SiO$_2$ on strained Si$_{0.5}$Ge$_{0.5}$(001), lattice-matched in-plane to Si, Si dangling bond (backed by two Si and one Ge, a model of the Pb1 centre) near the interface, 1.0 Å into the Si0.5Ge0.5 from interface 1, total charge 0, reaction: Si• + H2O → Si-OH + H | LC-ωPBE (remark: one path at one site in one model; the bonds that change differ from those named; the released atom ends up bonded, not free; an end point may not be fully relaxed; the products have a lower arrangement; the end differs between HSE06 and r2SCAN; not checked against measurements) | FS energy referenced to the separated reactants, neutral dangling bond and gas-phase H$_2$O 0.38 eV
a C dangling bond (backed by three Si, a C adatom over a second-layer C) near the interface of SiO2 on the polar faces of 4H-SiC, 0.5 Å into the amorphous SiO2 from interface 1, the Si face, (0001), of 4H-SiC against SiO2, total charge 0, reaction: among the atoms of C• + H2O, a step that breaks Si-C and O-H and forms C-H | LC-ωPBE (remark: one path at one site in one model; not checked against measurements) | FS energy referenced to the separated reactants, neutral dangling bond and gas-phase H$_2$O -3.37 eV